{"compound": "reaction [Pb(NH3)2(H2O)2]²⁺ + NH3 ⇌ [Pb(NH3)3(H2O)2]²⁺ in aqueous solution", "method": "PBE0-D3(BJ)/SMD//B3LYP-D4 with 12 explicit outer waters", "remark": "the same calculation in ωB97M-V/SMD missed its lab check; the method's mean absolute error on like measurements is 2.2 log units", "log K for binding at 25 °C": 2.5}
{"compound": "ligand-exchange equilibrium [Ru(H2O)6]³⁺ + C2H4NO2⁻ ⇄ [Ru(C2H4NO2)(H2O)4]²⁺ + 2 H2O in aqueous medium", "system": "ligand, in any protonation state: acetohydroxamate", "method": "r²SCAN-D4/SMD//B3LYP-D4 with no outer waters", "remark": "the same calculation in ωB97M-V/SMD missed its lab check; the method's mean absolute error on like measurements is 8.8 log units", "log K for binding at 25 °C": 35.7}
{"compound": "binding of F⁻ to [MoF3(H2O)3] in water to give [MoF4(H2O)2]⁻ and H2O", "method": "ωB97M-V/C-PCM//B3LYP-D4 with no outer waters", "remark": "the same calculation in ωB97M-V/SMD missed its lab check", "log K for binding at 25 °C": 14.9}
{"compound": "aqueous complexation reaction [Ru(NH3)2(H2O)4]2+ + NH3 = [Ru(NH3)3(H2O)3]2+ + H2O", "method": "r²SCAN-D4/SMD//B3LYP-D4 with 12 explicit outer waters", "remark": "the same calculation in ωB97M-V/SMD missed its lab check; the method's mean absolute error on like measurements is 1.9 log units", "log K for binding at 25 °C": 6.6}
{"compound": "the aqueous equilibrium [Fe(C6H4O2)(H2O)4]⁺ + C6H4O2²⁻ ⇌ [Fe(C6H4O2)2(H2O)2]⁻ + 2 H2O", "system": "ligand, in any protonation state: catecholate", "method": "PBE0-D3(BJ)/SMD//B3LYP-D4 with no outer waters", "remark": "the same calculation in ωB97M-V/SMD missed its lab check; the method's mean absolute error on like measurements is 8.8 log units; a ligand is largely a radical, so the oxidation state is only formal", "log K for binding at 25 °C": 28.8}
{"compound": "C2H3O2⁻ binding to [Fe(H2O)6]³⁺ in water (giving [Fe(C2H3O2)(H2O)5]²⁺ + H2O)", "system": "ligand, in any protonation state: acetate", "method": "PBE0-D3(BJ)/SMD//B3LYP-D4 with no outer waters", "remark": "the same calculation in ωB97M-V/SMD missed its lab check; the method's mean absolute error on like measurements is 8.8 log units", "log K for binding at 25 °C": 16.6}
{"compound": "aqueous complexation reaction [Co(H2O)6]2+ + C2H3N = [Co(C2H3N)(H2O)5]2+ + H2O", "system": "ligand, in any protonation state: acetonitrile", "method": "r²SCAN-D4/SMD//B3LYP-D4 with 12 explicit outer waters", "remark": "the same calculation in ωB97M-V/SMD missed its lab check; the method's mean absolute error on like measurements is 1.9 log units", "log K for binding at 25 °C": 1.8}
{"compound": "the aqueous equilibrium [Zn(H2O)6]²⁺ + C5H5N ⇌ [Zn(C5H5N)(H2O)5]²⁺ + H2O", "system": "ligand, in any protonation state: pyridine", "method": "PBE0-D3(BJ)/SMD//B3LYP-D4 with no outer waters", "remark": "the same calculation in ωB97M-V/SMD missed its lab check; the method's mean absolute error on like measurements is 8.8 log units", "log K for binding at 25 °C": 2.3}
{"compound": "the aqueous equilibrium [In(H2O)6]³⁺ + C10H8N2 ⇌ [In(C10H8N2)(H2O)4]³⁺ + 2 H2O", "system": "ligand, in any protonation state: 2,2′-bipyridine", "method": "r²SCAN-D4/SMD//B3LYP-D4 with 12 explicit outer waters", "remark": "the same calculation in ωB97M-V/SMD missed its lab check; the method's mean absolute error on like measurements is 1.9 log units", "log K for binding at 25 °C": 7.8}
{"compound": "aqueous equilibrium [Zn(H2O)6]²⁺ + P2O7⁴⁻ ⇌ [Zn(P2O7)(H2O)4]²⁻ + 2 H2O", "system": "ligand, in any protonation state: pyrophosphate", "method": "ωB97M-V/C-PCM//B3LYP-D4 with no outer waters", "remark": "the same calculation in ωB97M-V/SMD missed its lab check", "log K for binding at 25 °C": 41.1}
{"compound": "aqueous equilibrium [Ca(H2O)9]²⁺ + C2H4O7P2⁴⁻ ⇌ [Ca(C2H4O7P2)(H2O)4]²⁻ + 5 H2O", "system": "ligand, in any protonation state: 1-hydroxyethane-1,1-diphosphonate", "method": "ωB97M-V/SMD//B3LYP-D4 with no outer waters", "remark": "this method missed its lab check; the method's mean absolute error on like measurements is 8.1 log units", "log K for binding at 25 °C": 24.9, "standard-state reaction Gibbs free energy (25 °C) [kJ mol⁻¹]": -142.3}
{"compound": "the aqueous equilibrium [Cu(H2O)4]⁺ + NCS⁻ ⇌ [Cu(NCS)(H2O)3] + H2O", "system": "ligand, in any protonation state: thiocyanate", "method": "ωB97M-V/SMD//B3LYP-D4 with 12 explicit outer waters", "remark": "this method missed its lab check; the method's mean absolute error on like measurements is 1.8 log units", "log K for binding at 25 °C": 5.2, "standard-state reaction Gibbs free energy (25 °C) [kJ mol⁻¹]": -29.6}